First-principles data

When a shorted capacitor of wurtzite Al0.67Sc0.33N (0001) between Pd(110) electrodes (8 cation planes thick, ordered alloy with zigzag chains of the rarer cation, fcc Pd strained to fit the film, abrupt single-domain model, at the interface that the polarization points away from) is calculated with r2SCAN+rVV10 (remark: not checked against measurements; the electrode is strained by up to 5.6%; an electrode reconstructed), the Sc(film)–Pd(electrode) contacts per unit interface area is 14.5 per nm², the d_min(Sc_film–Pd_electrode) is 2.86 angstrom and the average Sc–Pd contact length (Sc in the film, Pd in the electrode) is 3.31 angstrom.